Simulation summary

According to PBEsol, harmonic, the barium copper thorium telluride BaCu₂ThTe₄ in C2/m (element: Cu) has a one-dimensional root mean square displacement of copper atoms at 298 K (PBEsol) of 0.166 Å.